Calculated properties

We ran PBEsol on L12 Ru3Nb and found that its elastic constant C44 is 187.0 GPa, its Poisson's ratio (Hill average) is 0.286, its longitudinal speed of sound in a polycrystal is 6.545 km/s, its transverse speed of sound in a polycrystal is 3.580 km/s and its elastic Debye temperature is 489.9 K. We ran MACE-MPA-0+D3(BJ) (machine-learned potential) on Bi2Ba4S (space group I4/mmm) and found that its volume is 44 Å³ per atom. We ran PBEsol on Fe2La3Ge4 (space group C2/m) (under +3.6% shear between [100] and [010]) and found that its magnetic moment is 0.1 μB per atom. We ran PBEsol on Al2NbZr3C2 (space group P3m1) ((0001) biaxial strain, ε = +2%) and found that its density of states within about 0.2 eV of the Fermi level is 0.374 states/eV per atom, its energy relative to the unstrained cell is 10.44 meV/atom and its mean in-plane stress, positive in tension is 5.090 GPa. We ran r2SCAN on CuBSSe (space group Cc) (under 4 GPa pressure) and found that its hole mass (harmonic mean over directions) is 0.384 m_e. When montroydite (HgO) (space group Pnma) ((010) biaxial strain, ε = -2.4%) is calculated with LMBJ, the calculated smallest direct gap is 2.567 eV. When SnRh2Np2 (space group P4/mbm) is calculated with PET-OMat-S (machine-learned potential), the volume is 21 Å³ per atom. We ran rev-vdW-DF2 on Mo4SSe3Te4 (space group Cm) and found that its formation energy is -0.5 eV per atom. We ran PBEsol on ordered Ba0.25Ca0.75Te (space group Cmmm) (remark: without LO-TO splitting) and found that its highest zone-center phonon is 202 cm⁻¹. When ZnTi2Br4 (space group C2/m) is calculated with r²SCAN+rVV10, the mean distance from the Zn site to its 10 nearest neighbours is 3.731 Å. When Au7Ir (space group Fm-3m) is calculated with LDA (remark: doubtful: it includes the strain energy of another functional's geometry), the formation energy is 0.2 eV per atom. We ran TASK on ordered Hg0.2Zn0.8Te (space group R3m) (+2% uniaxial strain parallel to [0001]) and found that its calculated smallest direct gap is 1.276 eV. We ran MACE-MPA-0 (machine-learned potential) on GaInO3 (space group R3m) (remark: doubtful: it relaxed to a cell whose proportions differ from the given one's by over 8%) and found that its formation energy is -1.6 eV per atom. We ran HSE06 on EuLi2GeS4 (space group I-42m) ((100) biaxial strain, ε = -0.75%) and found that its magnetic moment is 0.9 μB per atom. When FeIr4Si2 (space group R-3m) is calculated with OFR2, the formation energy is -0.4 eV per atom. When CuCsAs (space group C2/m) (-1.5% (100) biaxial strain, out-of-plane dimension fixed) is calculated with PBEsol, the density of states within about 0.2 eV of the Fermi level is 0.675 states/eV per atom. We ran PBEsol on BiNiBa4O8 (space group Cmmm) (+1.5% uniaxial strain parallel to [001]) and found that its volume is 16 Å³ per atom. We ran revM06 on ordered Cd0.6Zn0.4Te0.8Se0.2 (space group Cm) (under 1.5 GPa pressure) and found that its calculated smallest direct gap is 3.017 eV. We ran r2SCAN on FeHf3Sc2 (space group P63/mmc) and found that its lowest optical phonon at the zone centre (negative if imaginary) is 42.57 cm⁻¹. We ran optB86b-vdW on high quartz (SiO2) (remark: doubtful: it includes the strain energy of another functional's geometry) and found that its energy relative to the I41/amd structure is -54.30 meV/atom. We ran LDA on Sc3BiSe2 (space group Immm) and found that its density of states within about 0.2 eV of the Fermi level is 0.579 states/eV per atom. We ran r2SCAN on CaSbO3 (space group R-3) (under +4.5% shear between [11-20] and [0001]) and found that its onset of strong absorption (10 per μm) is 2.473 eV, its reflectance at 589 nm is 20.63 %, its refractive index at 589 nm is 2.664, its extinction coefficient at 589 nm is 0.006, its refractive index at 193 nm is 2.019 and its extinction coefficient at 193 nm is 1.041. When Zn2Ni4Lu2La (space group C2/m) is calculated with MACE-MPA-0 (machine-learned potential), the bulk modulus is 85 GPa. When WLi2F6 (space group P-31m) (ordering with P-31m symmetry, 67% of pairs unlike) is calculated with PBEsol (remark: doubtful: the average over energy may be far from the value at the Fermi level itself, and can even change the other way), the density of states within about 0.4 eV of the Fermi level is 0.904 states/eV per atom. We ran PET-MAD-S 1.6 (machine-learned potential) on Ga2CuSbS2 (space group I-4m2) and found that its volume is 22 Å³ per atom. We ran PBEsol on Ga2Mn2Si (space group P-3m1) (treated as non-magnetic) and found that its volume is 14 Å³ per atom. We ran PBE0-1/3 on C6H14N4O4S2 (space group P-1) (at 2 GPa) and found that its calculated band gap is 5.1 eV. When Ga5RhU (space group P4/mmm) is calculated with PBEsol, the volume is 17 Å³ per atom. When NiTa3 (space group Pm-3n) is calculated with HSE06, the formation energy is 0.0 eV per atom. When PtNbTaS6 (space group Cm) is calculated with LDA, the volume is 19 Å³ per atom. We ran AM05 on Ga2Al2Te5Se (space group P1) (remark: doubtful: it includes the strain energy of another functional's geometry) and found that its formation energy is -0.4 eV per atom. When LuGaO3 (space group R3m) is calculated with MACE-MPA-0 (machine-learned potential), the lowest optical phonon at the zone centre (negative if imaginary) is -98.70 cm⁻¹.